With DFT (r2SCAN), we obtain for a Zn atom (bonded to 4 O; 3.44 Å from the defect) at interstitial H (charge -1; as H on metal; nearest metals In at 1.8 Å, In at 1.9 Å, Ga at 3.1 Å, Ga at 3.2 Å and Zn at 3.4 Å) in amorphous InGaZnO4 (remark: such values missed their lab check; a learned potential made the glass; usually not the lowest form at this charge; includes a lasting rearrangement of the glass; the sign means little, as η is near 1) a nuclear quadrupole coupling constant C_Q of ⁶⁷Zn of 25.5 MHz and an asymmetry η_Q of the quadrupole coupling tensor of 0.97.